crystal & space group & functional & result \\
\hline
TaV & Cmmm & r2SCAN+rVV10 & average volume per atom 16.0 Å3/atom \\
Be₃As₂O₆ & I4̄3m & r2SCAN & average volume per atom 10.9 Å3/atom \\
CsNi₅SnSe₂ & P4/mmm & PBE & magnetic moment 0.00 μ_B/atom \\
Na₈(O₂)(PO₄)₂ & C2 & PBEsol & theoretical min. direct gap 2.78 eV \\
Si: silicon with 2 Al and 1 As added, and 1 Si removed, in charge state +2, structure 853d1c & - & PBEsol & total energy change from the initial state 0.22 eV \\
Dy2S3 & Pnma & r2SCAN & E_form -2.40 eV/atom \\
scheelite-type ZrGeO₄ & - & r2SCAN & ρ_calc 6.02 g cm⁻³; E_compound − E_competing phases -15 meV/atom; cohesive energy of the solid 6.29 eV/atom \\
⅔ H + ⅓ SH on Ge(111) & - & PBEsol & grafting energy -0.118 eV per site \\